compound; method; remark; result
Pt/Au(111) (single adatom); transition-state theory on PBEsol with r2SCAN+rVV10's prefactor; "the same calculation in r2SCAN+rVV10 missed its lab check on barriers; only a scale, as the barrier is under 3 kT"; jump rate per path along the easiest diffusion direction at 400 °C 1.1e+11 s⁻¹
Os/Pd(111) (single adatom); transition-state theory on r2SCAN+rVV10 with PBEsol's prefactor; "this method missed its lab check on barriers; functionals disagree on its spin; the slab's magnetism may be an artefact"; "jump rate per path along the easiest diffusion direction at 25 °C 1.6e+10 s⁻¹; jump rate per path along the easiest diffusion direction at 100 °C 4.5e+10 s⁻¹"
Os/Ru(10-10) (single adatom); transition-state theory on RPBE with PBEsol's prefactor; "the same calculation in r2SCAN+rVV10 missed its lab check on barriers; functionals disagree on its spin; the slab's magnetism may be an artefact"; "jump rate per path along the easiest diffusion direction at 25 °C 850 s⁻¹; jump rate per path along the easiest diffusion direction at 100 °C 70000 s⁻¹; jump rate per path along the easiest diffusion direction at 250 °C 1.1e+07 s⁻¹; jump rate per path along the easiest diffusion direction at 400 °C 1.7e+08 s⁻¹"
single silver adatom on molybdenum (110) subjected to 3% in-plane biaxial compression; transition-state theory on RPBE with r2SCAN+rVV10's prefactor; not checked against measurements; "jump rate per path along the easiest diffusion direction at 25 °C 4.6e+09 s⁻¹; jump rate per path along the easiest diffusion direction at 100 °C 1.3e+10 s⁻¹"